At the rev-vdW-DF2//r²SCAN+rVV10 level, the reaction O-H* + SiMe2Cl2 → O-SiMe2Cl* + HCl (SiMe2Cl2 = dichlorodimethylsilane) on amorphous Al₂O₃ with 7.2 OH per 100 Å² of surface (in-plane cell area 1.11 nm²) (remark: not checked against measurements; one patch of a glass that a learned potential made; the slab has a lower form) shows an energy of the separated products relative to the separated reactants of -0.54 eV. According to r²SCAN+rVV10, the band of the symmetric Si-Cl stretch of Cl bonded to Si (mixed with the skeletal bend at Si bonded to C, two Cl and O; one mode per cell) at the reacting site after the step O-H* + Si(nPr)Cl3 → O-Si(nPr)Cl2* + HCl on SiO₂ (amorphous, surface OH: 4.1 nm⁻²) (1.5 nm² per periodic cell) (remark: one small patch, and a learned potential made the glass; the product may have lower forms; less sure, as it couples to atoms that were held) has a portion of the band attributable to the stated motion of 47 %. According to binary-encounter-Bethe (BEB) theory on Hartree-Fock orbitals with an ωB97M-V threshold, gaseous SiH(NEt2) (name: (diethylamido)hydridosilicon) (remark: not checked against measurements) has a total electron-impact ionization cross section at 10 eV of 0.539 Å², a total electron-impact ionization cross section at 12 eV of 1.34 Å², a total electron-impact ionization cross section at 15 eV of 2.84 Å², a total electron-impact ionization cross section at 20 eV of 6.43 Å², a total electron-impact ionization cross section at 30 eV of 11.7 Å² and a total electron-impact ionization cross section at 50 eV of 15.8 Å². According to r²SCAN-D4//ωB97X-D3(BJ), the gas-phase ion-pair formation e⁻ + PH2Me → PHMe⁺ + H⁻ + e⁻ (remark: not checked against measurements) has a thermochemical reaction threshold ΔE(0 K) of 11.49 eV. According to rev-vdW-DF2//r²SCAN+rVV10, HNMe2 adsorbed on Si0.5Ge0.5(100)-(2×1), with one Cl on each dimer atom (coverage 0.82 per nm², intact) (remark: not checked against measurements; one random arrangement of the alloy; a bond of the surface opens) has an adsorption energy (negative if bound) of -0.55 eV. At the RPBE//rev-vdW-DF2 level, the reaction Ti(CH3)2* → Ti(CH3)* + CH3* on Si-terminated C49-TiSi2(021) (axes a < c < b) (remark: a bond is so stretched that an adsorbate may be little more than its pieces; the path may not begin at the reactant's pose; DFT didn't follow the whole path) shows an activation energy from the adsorbed reactant of 0.17 eV. At the r²SCAN+rVV10 level, a shorted capacitor of tetragonal (P4mm) BaTiO3 (001) between NiO2-ended LaNiO3(001) electrodes (17 cation planes thick, ending in BaO, cubic perovskite LaNiO3 strained to fit the film, abrupt single-domain model) (remark: not checked against measurements; sensitive to spin; a band edge is near the Fermi level in r2SCAN+rVV10, so carriers may spill into the film) shows an internal electric field along the film normal (positive along the polarization) of -2.4 MV/cm. At the ωB97M-V/SMD//B3LYP-D4 with no outer waters level, water-solvated C₆H₁₃NO₄ (singlet, protonated at alcohol O ×2 and amine N; ligand, in any protonation state: bicinate) shows an energy of the highest occupied molecular orbital of -10.062 eV, an E_LUMO (possibly a diffuse state) of 0.979 eV, a ΔG_solv (implicit solvent) of -162.3 kJ mol⁻¹ and a molecular electric dipole moment of 15.43 D. At the r2SCAN meta-GGA level, an O atom (bonded to 1 Ga and 3 Zn; 3.59 Å from the defect) at an O vacancy (charge 0; the missing O was bonded to 1 In, 1 Ga and 2 Zn; nearest metals Ga at 1.7 Å, Zn at 1.7 Å, Zn at 1.9 Å, In at 2.8 Å and Ga at 3.5 Å) in amorphous 1:3:6 indium-gallium-zinc oxide (remark: not checked against measurements; a learned potential made the glass; with the core hole its sign may differ) shows an O 1s XPS binding energy shift (initial-state approximation) referenced to the mean of all O sites in the defect-free film of 0.41 eV and an initial-state contribution to the O 1s binding energy shift, referenced to the same atom with no defect present of -0.14 eV. At the r2SCAN meta-GGA level, interstitial B in monoclinic HfO2 (P21/c) (charge +1, C1 symmetry, local vibrational mode: the 2nd highest of 2, an asymmetric O-B-O stretch) (remark: its lab check passed, but had no case like this) shows a Δω_harm (¹¹B→¹⁰B at defect B) of 33.5 1/cm and a Δω_harm (¹⁶O → ¹⁸O at an O site 1.43 Å from the defect B) of -11.5 1/cm. According to ωB97M-V//ωB97X-D3(BJ), gaseous SnH3(NCO) (name: trihydrido(isocyanato)tin) has an energy of the relaxed cation relative to the cation at the neutral geometry of -0.40 eV. At the HSE06 hybrid DFT level, the O-site F dopant in amorphous InGaZnO (In/Ga/Zn = 1/4/1) (O position with an original first shell of Ga at 1.82 Å, Zn at 1.96 Å and In at 2.08 Å, EC − EF = 0, w.r.t. ½F₂ and ½O₂) (remark: a learned potential made the glass; not checked against measurements; one site in one model) shows an E^f (q = +1) of -0.41 eV and an E^f (q = -1) of 0.28 eV. At the DFT-LDA level, the polar Pca2₁ phase of ZrO₂ with 3.12 cat.% Mg and compensating vacancies on 1.56% of O sites ((001) film, +1% biaxial strain, Zr₃₁MgO₆₃ SQS cell, homogeneous polarization switching with polar and spacer layers interchanged) (remark: not checked against measurements) shows an energy of the switched state relative to the initial state, with the dopant sites unchanged of 17.6 meV per formula unit and a Ps = ΔP/2 along the c axis of 49.4 μC/cm2. According to PBE0-D3(BJ)//ωB97X-D3(BJ), the gas-phase dissociative electron attachment e⁻ + MoCl4(OEt) → MoCl3(OEt)⁻ + Cl (remark: not checked against measurements) has a thermochemical reaction threshold ΔE(0 K) of 0.12 eV. At the r2SCAN meta-GGA level, an O atom (bonded to 2 In and 1 Ga; 2.93 Å from the defect) at interstitial H (charge +1; as a hydroxyl; nearest metals In at 2.6 Å, In at 2.6 Å, In at 3.0 Å, Ga at 3.2 Å and In at 3.8 Å) in amorphous 3:1:1 indium-gallium-zinc oxide (remark: not checked against measurements; a learned potential made the glass; without the cell's charged background, about 0.2 eV higher per unit of positive charge; with the core hole its sign may differ) shows an O 1s XPS binding energy shift (initial-state approximation) referenced to the mean of all O sites in the defect-free film of 0.15 eV and an initial-state contribution to the O 1s binding energy shift, referenced to the same atom with no defect present of 0.01 eV. According to transition-state theory on CCSD(T)//PBE0-D3(BJ), the gas-phase reaction Zn(iPr)2 + NH3 → Zn(iPr)(NH2) + C3H8 (remark: not checked against measurements; the barrier from the reactants' complex may be much higher) has a log10 of the pseudo-first-order rate constant in s⁻¹ at 100 Pa of co-reactant and 200 °C of -9.6, a log10 of the pseudo-first-order rate constant in s⁻¹ at 100 Pa of co-reactant and 300 °C of -7.5 and a log10 of the pseudo-first-order rate constant in s⁻¹ at 100 Pa of co-reactant and 400 °C of -6.0. According to CCSD(T)//ωB97X-D3(BJ), the gas-phase dissociative electron attachment e⁻ + AsHCl2 → AsCl2 + H⁻ (remark: not checked against measurements) has a thermochemical reaction threshold ΔE(0 K) of 2.06 eV. According to transition-state theory on ωB97M(2)//PBE0-D3(BJ), the gas-phase reaction Ni(MeCp)2 + H2O → Ni(MeCp)(OH) + MeCpH (remark: not checked against measurements; far from the other functionals; the barrier from the reactants' complex may be much higher) has a log10 of the pseudo-first-order rate constant in s⁻¹ at 100 Pa of co-reactant and 200 °C of -12.8, a log10 of the pseudo-first-order rate constant in s⁻¹ at 100 Pa of co-reactant and 300 °C of -10.1 and a log10 of the pseudo-first-order rate constant in s⁻¹ at 100 Pa of co-reactant and 400 °C of -8.3. According to HSE06 + transition-state theory with a kT/h prefactor, near-interface oxygen vacancy in a-Al₂O₃/a-In₃GaZn₂O₈ (0.6 Å into the amorphous In3GaZn2O8 from interface 2, total charge 0, reaction: the O vacancy + H2 → 2 H on its cations) (remark: one path at one site in one model; an end point may not be fully relaxed; not checked against measurements) has a base-10 logarithm of the zero-point-corrected forward rate in s⁻¹ at 125 °C of 6.0 and a base-10 logarithm of the zero-point-corrected forward rate in s⁻¹ at 400 °C of 9.0. At the r²SCAN+rVV10 level, wurtzite ZnO with Mg on 25% of the cation sites (stress-free, one quasi-random Zn36Mg12O48 cell) shows an average QTAIM atomic charge of Zn of 1.28 e, an average QTAIM atomic charge of Mg of 1.74 e and an average QTAIM atomic charge of O of -1.39 e. At the CCSD(T)//ωB97X-D3(BJ) level, the electron-attachment-induced cleavage of vapor-phase CF₂BrI into neutral CF₂Br and the atomic iodine anion (remark: not checked against measurements) shows a thermochemical reaction threshold ΔE(0 K) of -0.91 eV. At the r2SCAN meta-GGA level, a free-standing 1.04 nm thick (100) film of RuAl (Pm-3m) (7 atomic layers, both faces Al-terminated, with 5.6 O atoms/nm² adsorbed in an ordered layer on the top face) shows a perpendicular offset Δz of O above the highest-lying atom of the film of 0.91 Å and a shortest O(ads)–Al interatomic distance of 1.82 Å. According to r²SCAN+rVV10, polar orthorhombic (space group No. 29) HfO₂ co-substituted with Al (6.25% of cation sites) and Ti (3.12% of cation sites) plus compensating O-site vacancies (1.56% of O sites) (unstressed, one Hf₂₉Al₂TiO₆₃ SQS, uniform polarization inversion, polar → tetragonal → reversed polar) (remark: the tetragonal structure is distorted) has a transition-state cell volume normalised by the number of cation sites of 33.04 Å³ and a theoretical band gap Eg (at the transition state) of 3.5 eV. According to r²SCAN+rVV10, pyrrole adsorbed on bare anatase TiO2(101) (coverage 0.86 per nm², intact) has an adsorption energy (negative if bound) of -0.89 eV.